Computed values

BaReOs3Si4 (Pm) / r²SCAN / volume 18 Å3/atom